Calculated properties

| crystal | symmetry | functional | result |
|---|---|---|---|
| Ir<sub>8</sub>YSr<sub>3</sub> | P-4m2, #115 | r2SCAN meta-GGA | volume 18.8 Å³ per atom |
| MoLi<sub>3</sub>O<sub>4</sub> | I-42m, #121 | r2SCAN meta-GGA | electronic permittivity by r2SCAN 4.75 |